Simulation summary

strontium magnesium hydride Sr2MgH6 (space group P-3m1), Mg self-interstitial, reservoirs: phases into which the host would decompose by r2SCAN with HSE06 band edges (remark: further charges may be stable) => defect formation energy E^f for a mid-gap Fermi level -0.35 eV
barium strontium bismuth oxide BaSr3Bi2O (space group I4mm) by HSE06 with spin–orbit coupling => a-axis electrical conductivity per relaxation time σ/τ of the undoped material at 300 K 3.9e-06 ×10¹⁸ per Ω m s, ratio of c-axis electrical conductivity to relaxation time at 300 K without doping 3.1e-07 ×10¹⁸ per Ω m s